Simulation summary

amorphous Al2O3 with 7.2 OH per nm², reaction AlMe3 → AlMe2* + Me* (AlMe3 = trimethylaluminium) at a full inhibitor layer of bis(dimethylamino)dimethylsilane (bound by SiMe2(NMe2)2 + H* → SiC4H12N* + C2H7N; 1.8 per nm²), less one molecule per cell,, 1.11 nm² cell, gas at 10 Pa by transition-state theory on ωB97M-V//r2SCAN+rVV10 (remark: not checked against measurements; one patch of a glass that a learned potential made; the slab has a lower form; with estimated vibrations) => log k (base 10, k in s⁻¹) for the surface reaction from the adsorbed state at 250 °C 9.4
amorphous Si3N4 with 4.3 NH2 and 4.3 NH per nm², reaction [C2H3O2]* + Ru(tmm)(CO)3 → [C2H3O2]Ru(tmm)(CO)2* + CO (Ru(tmm)(CO)3 = tricarbonyl(trimethylenemethane)ruthenium) at a full inhibitor layer of acetic acid (bound by AcOH + NH2* → C2H3O2* + NH3; 4.3 per nm²), less one molecule per cell,, 1.16 nm² cell, gas at 10 Pa by transition-state theory on rev-vdW-DF2//r2SCAN+rVV10 (remark: not checked against measurements; an unconfirmed saddle; its edge-sharing tetrahedra may be unusually reactive; one patch of a glass that a learned potential made; the slab has a lower form; with estimated vibrations) => log k (base 10, k in s⁻¹) for the surface reaction from the adsorbed state at 250 °C -2.6
amorphous SiO2 with a methylated surface, used as a model of SiOCH, having 2.8 Si-CH3 and 1.4 OH per square nanometer, reaction O-H* + MoO2Cl2 → O-MoO2Cl* + HCl at a full inhibitor layer of butylphosphonic acid (bound by BuPO3H2 + OH* → PC4H10O3* + H2O; 0.7 per nm²), 1.45 nm² surface unit cell, gas-phase pressure of 10 Pa by transition-state theory on HSE06-D3(BJ)//r2SCAN+rVV10 (remark: not checked against measurements; an unconfirmed saddle; one patch of a glass that a learned potential made; the slab may have a lower form; with estimated vibrations) => log k (base 10, k in s⁻¹) for the surface reaction from the adsorbed state at 400 °C 1.2
amorphous HfO2 surface bearing 6.7 OH groups per nm², reaction O-H* + Hf(NMe2)4 → O-Hf(NMe2)3* + HNMe2 (Hf(NMe2)4 = tetrakis(dimethylamido)hafnium) at a full inhibitor layer of benzenethiol (bound by PhSH + OH* → C6H5S* + H2O; 4.2 per nm²), 1.19 nm² surface unit cell, gas-phase pressure of 10 Pa by transition-state theory on optB88-vdW//r2SCAN+rVV10 (remark: not checked against measurements; from a constrained structure, not a true saddle; one patch of a glass that a learned potential made; with estimated vibrations) => log k (base 10, k in s⁻¹) for the surface reaction from the adsorbed state at 250 °C -19.3
clean Ru(0001), reaction Hf(NMe2)4 → Hf(NMe2)3* + NMe2* (Hf(NMe2)4 = tetrakis(dimethylamido)hafnium) at a full inhibitor layer of trimethylamine (bound by NMe3 → C3H8N* + ½ H2; 3.2 per nm²), less one molecule per cell,, 1.57 nm² surface unit cell, gas-phase pressure of 10 Pa by transition-state theory on optB88-vdW//r2SCAN+rVV10 (remark: not checked against measurements; from a constrained structure, not a true saddle; the inhibitors move aside, over an unknown barrier; with estimated vibrations) => log k (base 10, k in s⁻¹) for the surface reaction from the adsorbed state at 250 °C 1.8
clean W(110), reaction BuPO3H2 → O2P(OH)Bu* + H* (by O-H scission; BuPO3H2 = butylphosphonic acid), 1.13 nm² surface unit cell, gas-phase pressure of 10 Pa by transition-state theory on rev-vdW-DF2//r2SCAN+rVV10 (remark: this method missed its lab check on sticking probabilities) => log k (base 10, k in s⁻¹) for the surface reaction from the adsorbed state at 250 °C 12.8, log kb (base 10, backward reaction, s⁻¹) at 250 °C -3.3, log10 γ (γ = reaction probability per collision) at 250 °C 0.0